First-principles data

a-Ga-Zn-O (cation ratio Ga:Zn = 1:2), O atom (bonded to 1 Ga and 2 Zn; 3.05 Å from the defect) at interstitial H (charge +1; as a hydroxyl; nearest metals Zn at 2.4 Å, Ga at 2.4 Å, Zn at 2.5 Å, Zn at 2.7 Å and Ga at 2.9 Å); HSE06 on r2SCAN geometries (remark: such values missed their lab check; a learned potential made the glass); ¹⁷O C_Q: 5.10 MHz
H-capped (001) face of silicon with 2×1 periodicity, band of the Si-H stretch of SiH bonded to three Si (one mode per cell) at the reacting site before the step H* + H* → H2(g) (at neighbouring atoms of two dimers in one row (Si-H and Sn-H)), 2.4 nm² cell; rev-vdW-DF2; mean bond length ⟨r⟩ of the stretching bonds: 1.505 angstrom
cubic copper (Cu) [Fm-3m], I atom adsorption on the (100) surface, unreconstructed, with the step along [011], on the vicinal (9 -1 1) surface with terraces 11.4 Å wide, one I per 7.6 Å of step, with I in the terrace's middle, bonded to 2 Cu of the terrace; DFT (PBEsol); height relative to the unrelaxed terrace: 2.21 angstrom; shortest iodine-copper distance: 2.55 angstrom
magnesia (MgO), substitutional palladium impurity at the magnesium site, charge -1, spin 1/2, about D4h symmetry, nucleus: O with 5 Mg at 1.99 to 2.12 Å and 1 Pd at 2.24 Å, 2.24 Å from the atom with the most spin, mean of 4 alike; hybrid DFT (HSE06); Fermi contact hyperfine coupling a_iso of ¹⁷O: -46.0 MHz; axial component of the ¹⁷O hyperfine tensor, (A∥ − A_iso)/2: -10.1 MHz; ¹⁷O quadrupole coupling constant: -1.24 MHz; asymmetry parameter η: 0.07; atomic spin population (Voronoi partitioning): 0.057 electrons; l = 0 projected spin population in the atom's PAW sphere: 0.005 electrons
zinc-blende GeSi, substitutional sodium impurity at the germanium site, with the pure elements as reservoirs; hybrid DFT (HSE06) (remark: not checked against measurements); ΔH_f (E_F = E_VBM + E_g/2): 4.31 eV; most stable charge state with the Fermi level at midgap: 0.00 e; formation energy in the +1 charge state with the Fermi level at the valence band maximum: 4.07 eV; formation energy in the 0 charge state with the Fermi level at the valence band maximum: 4.31 eV; formation energy in the -2 charge state with the Fermi level at the valence band maximum: 5.59 eV
AlN, layered hexagonal, buckling suppressed by constraint, cation-site dopants B (4.17%) and Y (4.17%), stress-free, one quasi-random Al44B2Y2N48 cell; DFT (r2SCAN) (remark: not checked against measurements); cell length a: 3.284 angstrom; lattice constant c: 4.260 angstrom
Ru(0001)-(2×2) with 0.25 ML of O in hcp sites, surface Ru atom (bonded to H and 9 Ru; 1.2 Å below the adsorbate-free surface's top heavy atom) beside reacted ZnEt2 (split into C2H5Zn (on Ru) and C2H5 (on Ru)), coverage 0.57 per nm²; r2SCAN on r2SCAN+rVV10 geometries (remark: other products may be lower); Bader atomic charge q(Ru) in the electronic ground state: 0.04 e; final-state partial charge on Ru from Bader analysis, including the charge of the core hole: -0.24 e
perovskite BaZrO3 with 2 Sc for Zr and 1 O vacancy in 8 formula units, lowest arrangement found, stress-free, space group Amm2, pseudocubic axes a ≤ b ≤ c; DFT (PBEsol) (remark: not checked against measurements; its symmetry isn't settled); a-axis length: 4.162 angstrom; b lattice parameter: 4.162 angstrom; lattice parameter c: 4.173 angstrom; V/f.u.: 72.29 Å³; average bond angle at anions shared by neighboring octahedra: 170.4 °; maximum angular distortion of the unit cell from 90°: 0.1 °
β-Si3N4(0001) surface with 6.0 OH groups and 6.0 NH groups per nm², etch step (*N)2Si(OH)2 + H2O(g) + H2O(g) → (*N)Si(OH)3 + *NH + H2O(g) (H2O breaking the Si-N back bond, with a second H2O as the proton's relay; once the site has reacted with 1 H2O; the site also has a dative bond to *NH2), 1.50 nm² cell; RPBE//r2SCAN+rVV10 (remark: r2SCAN+rVV10 missed its lab check on barriers; a better way to the gas may need less; a higher saddle may lie on the way; includes the relief of any strain from the step before; the saddle covers only part of the step; the surface is metastable, as it has a lower form); overall E_a (max. rise from any state to a later one, incl. desorption): 1.68 eV
α-quartz SiO2(10-10) at 7.6 vicinal silanol groups/nm², etch step (*O)SiF3 + HF(g) → *OH + SiF4(g) (HF breaking the last Si-O back bond, with a neighbouring group of the surface as the proton's relay; once the site has reacted with 2 HF), 1.31 nm² cell; r2SCAN+rVV10 (remark: other bonds change too); O-H bond length of the shorter new bond in the product structure: 0.96 angstrom; length of the longer of the two newly formed O-H bonds in the product: 0.97 angstrom
clean AlN(10-10), neutral Y atom on Al's site, 1.23 nm² cell; RPBE//r2SCAN+rVV10 (remark: r2SCAN+rVV10 missed its lab check); E(top layer) − E(layer 6): -2.36 eV; segregation energy from the 6th to the 2nd atomic layer, negative if favorable: -0.44 eV; ΔE(6→4), negative when favorable: -0.07 eV
metal-ferroelectric-metal stack of (001)-oriented P4mm PbTiO3 and Ir(001) electrodes at zero bias, 16 cation planes thick, ending in TiO2 below and PbO above, fcc Ir strained to fit the film, abrupt single-domain model, polarized away from the top interface; r2SCAN+rVV10 (remark: not checked against measurements); through-thickness strain in the middle of the film relative to bulk strained to the same in-plane lattice: -2.3 %; average out-of-plane polar off-centering of cations relative to anions in the bulk: 0.41 angstrom
regular Ga–O bond near the Al2O3/Al0.25Ga0.75N(0001) interface, 0.1 Å into the amorphous Al2O3 from interface 1, the Ga face, (0001), of Al0.25Ga0.75N against Al2O3, total charge 0, reaction: Ga-O + H2 → Ga-H + H-O; HISS + transition-state theory with a kT/h prefactor (remark: one path at one site in one model; not checked against measurements); base-10 logarithm of the zero-point-corrected forward rate in s⁻¹ at 125 °C: 2.3; base-10 logarithm of the zero-point-corrected forward rate in s⁻¹ at 400 °C: 6.9; log10 of the ZPE-corrected reverse rate constant in s⁻¹ at 125 °C: 7.1; log10 of the ZPE-corrected reverse rate constant in s⁻¹ at 400 °C: 9.7
beryllium-doped AlP (F-43m) with a dopant concentration of 7.6×10²⁰ atoms/cm³ (3.12% of the aluminum replaced), periodic array of neutral dopants, at the undoped r2SCAN lattice, no spin-orbit coupling; TASK on r2SCAN geometries (remark: not checked against measurements); calculated bandgap of the undoped material: 2.491 eV
Ga DB backed by three N atoms near the interface of SiO2 with the polar faces of GaN, 0.7 Å into the GaN from interface 1, the Ga face, (0001), of GaN against SiO2, total charge 0, reaction: among the atoms of Ga-H + NH3, a step that breaks Ga-H and N-H and forms Ga-N and H-H; hybrid DFT (HSE06) (remark: one path at one site in one model; not checked against measurements); relative energy of the initial configuration (zero: neutral passivated defect alone + gaseous NH3): -1.34 eV; E_FS relative to isolated neutral passivated site + NH3(g): -0.07 eV
FE Hf0.5Zr0.5O2(111) (Pca2_1) between (111)-oriented iridium plates with no voltage across them, 6 cation planes thick, ordered alloy, fcc Ir strained to fit the film, abrupt single-domain model, polarization counted from cubic fluorite, with 1 O removed for each outermost cation at its top interface, polarized toward the top interface; TASK on r2SCAN+rVV10 geometries (remark: not checked against measurements); top-contact Schottky barrier for electrons minus that of the stoichiometric contact: -1.14 eV
gaseous W(CO)(N2), name: carbonyl(dinitrogen)tungsten; binary-encounter-Bethe (BEB) theory on G0W0 levels//ωB97X-D3(BJ) (remark: not checked against measurements; a ground state's spin is unsure); total ionisation cross section σ_ion for 8 eV electrons: 0.472 Å²; total ionisation cross section σ_ion for 10 eV electrons: 1.89 Å²; total ionisation cross section σ_ion for 12 eV electrons: 3.16 Å²; total ionisation cross section σ_ion for 15 eV electrons: 4.72 Å²; total ionisation cross section σ_ion for 20 eV electrons: 7.34 Å²; total ionisation cross section σ_ion for 30 eV electrons: 10.9 Å²
a-In-Ga-O (cation ratio In:Ga = 2:1), O atom (bonded to 3 In and 1 Ga at 1.84 to 2.34 Å), defect-free, quenched sample 6; HSE06 on r2SCAN geometries (remark: such values missed their lab check; a learned potential made the glass); ¹⁷O C_Q: -2.99 MHz
the reactant complex of the gas-phase insertion SiH2I2 + GeH2 → GeH2ISiH2I, singlet; ωB97M-V//ωB97X-D3(BJ) (remark: not checked against measurements); relative enthalpy at 298 K (vs. separated reactants): -44.0 kJ/mol
amorphous Ta3N5, reaction Ta-N + H2 → Ta-H + H-N of one molecule with one Ta-N bond, at one 2.15 Å bond picked as typical, with the attacked Ta bonded to 6 N, and the leaving N to 4 Ta at angles of 77°, 103° and 163° to the bond; PBE0-D3(BJ) on r2SCAN+rVV10 geometries (remark: barely checked against measurements; a learned potential made the glass; other bonds change too; probably about 0.2 eV too low, to judge by coupled cluster on molecules; the search is unsure in glasses with a metal; the attacked bond doesn't fully break); activation energy E_a from the lowest-energy pre-reaction state at the bond: 0.16 eV
monoclinic HfO2 [P21/c], S on O's site next to interstitial F, charge 0, spin 1/2, on the O site with 3 Hf at a mean 2.08 Å, about C1 symmetry, nucleus: Hf with 7 O at 2.04 to 2.24 Å, 4.08 Å from the atom with the most spin; r2SCAN on HSE06 geometries (remark: this charge is never the stable one); atomic spin population (Voronoi partitioning): 0.007 electrons
the reaction N2H4* → 2 NH2* on Mo(321) precovered with 10.8 F per nm², 1.11 nm² cell; harmonic transition-state theory on rev-vdW-DF2 (remark: this method missed its lab check on clean surfaces' barriers); log10 of the site-normalized backward rate constant in s⁻¹ at unit coverages, 300 °C: -9.8
the transition state of the gas-phase protolysis Ta(CH3)3Cl2 + PH3 → Ta(CH3)2(PH2)Cl2 + CH4, singlet path; ωB97X-D3(BJ); imaginary frequency magnitude: 912 1/cm; internuclear distance R(Ta–H) of the additional bond between the two reactant fragments: 1.95 angstrom; MBO of the extra Ta–H bond between the two reactants: 0.22; sum of Hirshfeld charges on the atoms of the first reactant: -0.09 e
gallium(III) phosphide (GaP), complex of the gallium vacancy and a substitutional silicon impurity at the gallium site, charge 0, spin 1, about Cs symmetry, nucleus: P with 4 Ga at 2.36 to 2.38 Å, 3.85 Å from the atom with the most spin, mean of 2 alike; hybrid DFT (HSE06); atomic spin population (Voronoi partitioning): 0.042 electrons; l = 0 projected spin population in the atom's PAW sphere: 0.002 electrons; atomic p spin population ρ_p (PAW sphere): 0.026 electrons
GaN(10-10), with one F on each top Ga and one H on each top N, 0.99 nm² cell; r2SCAN+rVV10; HOMO level of the slab's upper half relative to vacuum: -8.07 eV; vacuum-referenced CBM projected on the upper half of the slab: -5.13 eV
ceria (CeO2) [Fm-3m], Bi on Ce's site; DFT (r2SCAN); QTAIM charge of the Bi atom with the defect in the +1 charge state: 2.54 e; QTAIM charge of the Bi atom with the defect in the -1 charge state: 2.06 e
bixbyite indium sesquioxide [Ia-3], complex of the oxygen vacancy and a substitutional magnesium impurity at the indium site, on the In site with 6 O neighbours at a mean 2.19 Å, net spin 1 μB at charge +2 and 0 μB at charge +1, in a metastable form at charge +1; DFT (r2SCAN) (remark: one charge would lose its carrier to a band; depends on the cell's size; from an extrapolated curve; such values missed their lab check); relaxation energy in charge state +2, from the equilibrium geometry of charge state +1: 0.31 eV; Huang–Rhys factor in charge state +2, starting from the geometry of charge state +1: 7.9
gaseous CoCp(CO)(SMe2), name: carbonyl(cyclopentadienyl)(dimethyl sulfide)cobalt; ωB97M-V without VV10//ωB97X-D3(BJ) (remark: not checked against measurements; a ground state's spin is unsure); electronic contribution to the mean static polarizability: 21.2 Å³
amorphous Ga-Zn oxide (Ga:Zn = 1:5), Zn atom (bonded to 4 O; 2.74 Å from the defect) at interstitial H (charge -1; as a hydroxyl; nearest metals Zn at 2.3 Å, Zn at 2.4 Å, Zn at 2.5 Å, Ga at 2.5 Å and Zn at 2.7 Å); DFT (r2SCAN) (remark: such values missed their lab check; a learned potential made the glass; metals trap two of the electrons, and in HSE06 such forms are almost never as stable as charge +1; includes a lasting rearrangement of the glass); ⁶⁷Zn quadrupole coupling constant (C_Q): 16.2 MHz; electric field gradient asymmetry parameter: 0.83
clean Ti(0001), reaction NH3 → NH2* + H* (dissociative adsorption), 1.19 nm² cell; r2SCAN+rVV10 (remark: not checked against measurements; r2SCAN+rVV10's magnetism here may be an artefact); adsorption energy of the reactant before it reacts (negative values mean binding): -1.00 eV; E(product) − E(separated reactants): -2.55 eV; reaction energy relative to the separated reactants, product at the best site found: -2.94 eV
hexagonal vanadium mononitride (VN) [P-6m2], interstitial fluorine (F(i)) diffusion, on the way F takes a site of N and pushes that atom out; r2SCAN+rVV10 on rescaled r2SCAN geometries (remark: not checked against measurements; a lower path may have been missed); migration barrier for 3D diffusion without ZPE correction: 4.10 eV; activation energy for three-dimensional migration including r2SCAN zero-point energy: 4.05 eV
V_Si near the interface of SiO2 on the 4H polytype of SiC, (1-100) face, 1.0 Å into the 4H-SiC from interface 1, at a site bonded to 3 C + 1 O; HISS (remark: one site in one model; the defect moves or rebonds away from this site; includes a wider rearrangement of the stack; not converged with the cell's size; the same calculation in HSE06 missed its lab check); +3/+2 trap level above the valence band edge of 4H-SiC: 0.38 eV